| formula | symmetry | theory | result |
|---|---|---|---|
| tetragonal Rh2PdInB | P4/mmm, No. 123 | DFT-r2SCAN | Rh 4d PDOS at EF (states/eV/Rh atom) 0.16; Pd 4d PDOS at EF (states/eV/Pd atom) 0.076; In 5s PDOS at EF (states/eV/In atom) 0.00; In 5p PDOS at EF (states/eV/In atom) 0.059; B 2p PDOS at EF (states/eV/B atom) 0.029 |
| hexagonal PrCd2 | P6/mmm, No. 191 | DFT-r2SCAN | Pr 5d PDOS at EF (states/eV/Pr atom) 1.44; Cd 4d PDOS at EF (states/eV/Cd atom) 0.013 |
| La2Rh3PdP4 | P-4m2 | DFT-r2SCAN | La 5d PDOS at EF (states/eV/La atom) 0.42; La 4f PDOS at EF (states/eV/La atom) 0.084; Rh 4d PDOS at EF (states/eV/Rh atom) 0.57; Pd 4d PDOS at EF (states/eV/Pd atom) 0.46; P 3p PDOS at EF (states/eV/P atom) 0.30 |
| hexagonal Ti5Ga3 | P63/mcm, No. 193 | DFT-r2SCAN | Ti 3d PDOS at EF (states/eV/Ti atom) 0.69; Ga 4s PDOS at EF (states/eV/Ga atom) 0.004; Ga 4p PDOS at EF (states/eV/Ga atom) 0.066 |
| orthorhombic YSc2Se4 | Cmcm, No. 63 | DFT-r2SCAN | Y 4d PDOS at EF (states/eV/Y atom) 0.37; Sc 3d PDOS at EF (states/eV/Sc atom) 1.25; Se 4p PDOS at EF (states/eV/Se atom) 0.056 |
| tetragonal La2RuAu | P4/mmm, No. 123 | DFT-r2SCAN | La 5d PDOS at EF (states/eV/La atom) 0.69; La 4f PDOS at EF (states/eV/La atom) 0.095; Ru 4d PDOS at EF (states/eV/Ru atom) 0.82; Au 5d PDOS at EF (states/eV/Au atom) 0.063 |
| orthorhombic TaNbPt2 | Cmmm, No. 65 | DFT-r2SCAN | Ta 5d PDOS at EF (states/eV/Ta atom) 0.60; Nb 4d PDOS at EF (states/eV/Nb atom) 0.74; Pt 5d PDOS at EF (states/eV/Pt atom) 0.31 |
| orthorhombic Ba7SbSe5 | Cmcm, No. 63 | r2SCAN+rVV10 | Ba 5d PDOS at EF (states/eV/Ba atom) 0.18; Sb 5s PDOS at EF (states/eV/Sb atom) 0.005; Sb 5p PDOS at EF (states/eV/Sb atom) 0.054; Se 4p PDOS at EF (states/eV/Se atom) 0.012 |
| triclinic Ag3AuSe3 | P-1, No. 2 | DFT-r2SCAN | Ag 4d PDOS at EF (states/eV/Ag atom) 0.14; Au 5d PDOS at EF (states/eV/Au atom) 0.30; Se 4p PDOS at EF (states/eV/Se atom) 0.68 |
| Na3Tl2NbSe6 | C2/m | r2SCAN+rVV10 | Tl 6s PDOS at EF (states/eV/Tl atom) 0.16; Tl 6p PDOS at EF (states/eV/Tl atom) 0.025; Nb 4d PDOS at EF (states/eV/Nb atom) 0.49; Se 4p PDOS at EF (states/eV/Se atom) 0.12 |
| monoclinic BaPtAuBiSb | P21/m, No. 11 | r2SCAN+rVV10 | Sb 5p PDOS at EF (states/eV/Sb atom) 0.40 |
| hexagonal BaNi3Sn2 | P63/mmc, No. 194 | DFT-r2SCAN | Ba 5d PDOS at EF (states/eV/Ba atom) 0.71; Ni 3d PDOS at EF (states/eV/Ni atom) 0.64; Sn 5s PDOS at EF (states/eV/Sn atom) 0.040; Sn 5p PDOS at EF (states/eV/Sn atom) 0.34 |
| La6PdGe2 | P-62m | DFT-r2SCAN | La 5d PDOS at EF (states/eV/La atom) 1.06; La 4f PDOS at EF (states/eV/La atom) 0.12; Pd 4d PDOS at EF (states/eV/Pd atom) 0.16; Ge 4s PDOS at EF (states/eV/Ge atom) 0.022; Ge 4p PDOS at EF (states/eV/Ge atom) 0.26 |
| orthorhombic Hf5Co2In4 | Pbam, No. 55 | DFT-r2SCAN | Hf 5d PDOS at EF (states/eV/Hf atom) 0.28; Co 3d PDOS at EF (states/eV/Co atom) 0.18; In 5s PDOS at EF (states/eV/In atom) 0.011; In 5p PDOS at EF (states/eV/In atom) 0.085 |
| trigonal Ti3VAl2C2 | P3m1, No. 156 | DFT-r2SCAN | Ti 3d PDOS at EF (states/eV/Ti atom) 0.62; V 3d PDOS at EF (states/eV/V atom) 1.12; Al 3p PDOS at EF (states/eV/Al atom) 0.11; C 2p PDOS at EF (states/eV/C atom) 0.026 |
| tetragonal CoPt9Sn2 | P4/mmm, No. 123 | DFT-r2SCAN | Co 3d PDOS at EF (states/eV/Co atom) 0.48; Pt 5d PDOS at EF (states/eV/Pt atom) 0.66; Sn 5s PDOS at EF (states/eV/Sn atom) 0.036; Sn 5p PDOS at EF (states/eV/Sn atom) 0.095 |
| HoH2 | Fm-3m | DFT-r2SCAN | Ho 5d PDOS at EF (states/eV/Ho atom) 0.56; H 1s PDOS at EF (states/eV/H atom) 0.005 |
| orthorhombic Sc4GaCSb | Cmcm, No. 63 | DFT-r2SCAN | Sc 3d PDOS at EF (states/eV/Sc atom) 0.14; Ga 4s PDOS at EF (states/eV/Ga atom) 0.001; Ga 4p PDOS at EF (states/eV/Ga atom) 0.060; C 2p PDOS at EF (states/eV/C atom) 0.008; Sb 5s PDOS at EF (states/eV/Sb atom) 0.001; Sb 5p PDOS at EF (states/eV/Sb atom) 0.010 |
| orthorhombic SrCaAl | Cmcm, No. 63 | DFT-r2SCAN | Sr 4d PDOS at EF (states/eV/Sr atom) 0.65; Ca 3d PDOS at EF (states/eV/Ca atom) 0.43; Al 3p PDOS at EF (states/eV/Al atom) 0.69 |
| orthorhombic Ba3Cu2In9 | Immm, No. 71 | DFT-r2SCAN | Ba 5d PDOS at EF (states/eV/Ba atom) 0.53; Cu 3d PDOS at EF (states/eV/Cu atom) 0.080; In 5s PDOS at EF (states/eV/In atom) 0.070; In 5p PDOS at EF (states/eV/In atom) 0.29 |
| hexagonal CoNi6Cu2 | P-6m2, No. 187 | DFT-r2SCAN | Co 3d PDOS at EF (states/eV/Co atom) 0.64; Ni 3d PDOS at EF (states/eV/Ni atom) 1.07; Cu 3d PDOS at EF (states/eV/Cu atom) 0.15 |
| rhombohedral Ti7V6 | R-3m, No. 166 | DFT-r2SCAN | Ti 3d PDOS at EF (states/eV/Ti atom) 1.38; V 3d PDOS at EF (states/eV/V atom) 1.23 |
| cubic Mn2NbGa | Fm-3m, No. 225 | DFT-r2SCAN | Mn 3d PDOS at EF (states/eV/Mn atom) 0.59; Nb 4d PDOS at EF (states/eV/Nb atom) 0.65; Ga 4s PDOS at EF (states/eV/Ga atom) 0.019; Ga 4p PDOS at EF (states/eV/Ga atom) 0.25 |
| rhombohedral Ca2Au6Zn3 | R-3c, No. 167 | DFT-r2SCAN | Ca 3d PDOS at EF (states/eV/Ca atom) 0.30; Au 5d PDOS at EF (states/eV/Au atom) 0.051; Zn 3d PDOS at EF (states/eV/Zn atom) 0.007 |
| Ba2CoRhGa6 | R-3m | DFT-r2SCAN | Ba 5d PDOS at EF (states/eV/Ba atom) 0.34; Co 3d PDOS at EF (states/eV/Co atom) 1.06; Rh 4d PDOS at EF (states/eV/Rh atom) 0.49; Ga 4s PDOS at EF (states/eV/Ga atom) 0.032; Ga 4p PDOS at EF (states/eV/Ga atom) 0.33 |
| monoclinic Y4BiTeSe2 | P2/m, No. 10 | r2SCAN+rVV10 | Y 4d PDOS at EF (states/eV/Y atom) 0.64; Bi 6s PDOS at EF (states/eV/Bi atom) 0.005; Bi 6p PDOS at EF (states/eV/Bi atom) 0.13; Te 5s PDOS at EF (states/eV/Te atom) 0.006; Te 5p PDOS at EF (states/eV/Te atom) 0.069; Se 4p PDOS at EF (states/eV/Se atom) 0.047 |
| YCuGa2 | Cmcm | DFT-r2SCAN | Y 4d PDOS at EF (states/eV/Y atom) 0.72; Cu 3d PDOS at EF (states/eV/Cu atom) 0.12; Ga 4s PDOS at EF (states/eV/Ga atom) 0.025; Ga 4p PDOS at EF (states/eV/Ga atom) 0.37 |
| orthorhombic Y3Ru2Zn3 | Cmcm, No. 63 | DFT-r2SCAN | Y 4d PDOS at EF (states/eV/Y atom) 0.70; Ru 4d PDOS at EF (states/eV/Ru atom) 0.60; Zn 3d PDOS at EF (states/eV/Zn atom) 0.014 |
| cubic MnRh3S4 | P-43m, No. 215 | DFT-r2SCAN | Mn 3d PDOS at EF (states/eV/Mn atom) 0.98; Rh 4d PDOS at EF (states/eV/Rh atom) 0.87; S 3p PDOS at EF (states/eV/S atom) 0.48 |
| monoclinic zirconium ditelluride | C2/m, No. 12 | r2SCAN+rVV10 | Zr 4d PDOS at EF (states/eV/Zr atom) 0.40; Te 5s PDOS at EF (states/eV/Te atom) 0.013; Te 5p PDOS at EF (states/eV/Te atom) 0.19 |
| Y2Sc2C2N | C2/m | DFT-r2SCAN | Y 4d PDOS at EF (states/eV/Y atom) 0.15; Sc 3d PDOS at EF (states/eV/Sc atom) 0.093; C 2p PDOS at EF (states/eV/C atom) 0.023; N 2p PDOS at EF (states/eV/N atom) 0.012 |
| rhombohedral LaAu3Al7 | R-3c, No. 167 | DFT-r2SCAN | La 5d PDOS at EF (states/eV/La atom) 0.30; La 4f PDOS at EF (states/eV/La atom) 0.055; Au 5d PDOS at EF (states/eV/Au atom) 0.037; Al 3p PDOS at EF (states/eV/Al atom) 0.16 |